DFT results

Formula; Symmetry; System; Theory; Remark; Result
Al3As2P; Imm2; -; PBEsol; -; "lowest optical phonon at the zone centre (negative if imaginary) 92.40 cm⁻¹; mean electronic relative permittivity 9.094; long-wavelength refractive index (mean over directions) 3.016"
tetragonal Ni2HfSi2; No. 139; -; N12; -; volume 13.2 Å³/atom
orthorhombic CaNa2Cl4; No. 65; -; HISS+SOC; -; calculated band gap 7.44 eV
Hg2SnSiAs4; I-4; -; PET-OMAD-S (machine-learned potential); -; "lowest optical phonon at the zone centre (negative if imaginary) 20.32 cm⁻¹; mean lattice thermal conductivity at 300 K 1.076 W/(m K); lattice thermal conductivity across the c axis at 300 K 1.118 W/(m K); lattice thermal conductivity along the c axis at 300 K 0.991 W/(m K); mean lattice thermal conductivity at 300 K with a single isotope of each element 1.080 W/(m K)"
tetragonal VY2AsO8; No. 119; -; PBEsol; -; static permittivity 10.6
tetragonal Hf2Ge; No. 140; +1% [110] uniaxial strain, lateral dimensions fixed; optB88-vdW; -; "density of states within about 0.2 eV of the Fermi level 0.350 states/eV per atom; energy relative to the unstrained cell 1.454 meV/atom; uniaxial stress, positive in tension 2.317 GPa"
tetragonal Pt2MoZr3; No. 123; -; PET-OMat-S (machine-learned potential); -; "shear modulus (Hill average) 43.63 GPa; Young's modulus (Hill average) 119.6 GPa; elastic constant C11 219.4 GPa; elastic constant C12 133.1 GPa; elastic constant C13 117.5 GPa; elastic constant C33 214.2 GPa"
In3GaS6; R3; -; PBE0; -; calculated smallest direct gap 2.284 eV
monoclinic TlCaSbBr2Cl4; No. 5; -; r2SCAN; -; "lowest optical phonon at the zone centre (negative if imaginary) 22.84 cm⁻¹; mean electronic relative permittivity 3.522; long-wavelength refractive index (mean over directions) 1.877"
Ti2Pd2GeSi; R3m; +2.4% biaxial strain in the (0001) plane; r2SCAN; -; "lattice constant a 4.257 Å; lattice constant c 40.07 Å; density 6.486 g/cm³; mean distance to the nearest neighbour 2.529 Å; shortest distance from Pd to its first shell of neighbours 2.499 Å; longest distance from Pd to its first shell of neighbours 2.598 Å"
tetragonal BeRb2O2; No. 139; fixed K2BeO2 cell; HSE06; -; "mean distance to the nearest neighbour 1.942 Å; mean distance from the Rb site to its 5 nearest neighbours 2.796 Å"
rhombohedral Zn4STe3; No. 160; -; r2SCAN; without LO-TO splitting; top optical phonon 304 cm-1
cubic HfGe; No. 225; -; PBEsol; -; energy of formation -0.65 eV/atom
monoclinic Al2Hf4SiGe3; No. 8; -; SOGGA; -; volume 17.0 Å³/atom
tetragonal Ir2NbTaLa; No. 119; -; PBEsol; -; energy of formation -0.51 eV/atom
tetragonal Ga5N4As; No. 119; -; r2SCAN; -; "density 6.022 g/cm³; mean distance to the nearest neighbour 2.019 Å; lattice constant a 3.350 Å; lattice constant c 23.56 Å; mean distance from the Ga site to its first shell of neighbours 1.984 Å"
trigonal Al2In2NSb3; No. 156; -; PET-OMAD-S (machine-learned potential); without LO-TO splitting; top optical phonon 500 cm-1
orthorhombic Pt3Ir; No. 65; -; vdW-DF3-opt2; -; calculated band gap 0.00 eV
orthorhombic MoW2TaAs4; No. 25; -; optB88-vdW; -; energy of formation -0.07 eV/atom
tetragonal NiPdGe; No. 129; +1% axial strain in the [001] direction; PBEsol; -; "resistivity times mean free path, ρλ (along c) 32.44 10⁻¹⁶ Ω m²; energy relative to the unstrained cell 0.895 meV/atom; uniaxial stress, positive in tension 2.102 GPa"
monoclinic Cd3LiNaO4; No. 8; -; PBEsol; -; lowest optical phonon at the zone centre (negative if imaginary) 59.28 cm⁻¹
orthorhombic ZnMg4S2Se3; No. 44; under biaxial strain of -1.5% in the (001) plane; r2SCAN; -; "lowest optical phonon at the zone centre (negative if imaginary) 48.60 cm⁻¹; mean electronic relative permittivity 4.396; long-wavelength refractive index (mean over directions) 2.097"
Y2S; P4/nmm; -; HSE06; -; density of states within about 0.2 eV of the Fermi level 0.526 states/eV per atom
rhombohedral RhMnF6; No. 148; fixed CoRhF6 cell; PET-OMat-S (machine-learned potential); without LO-TO splitting; top optical phonon 533 cm-1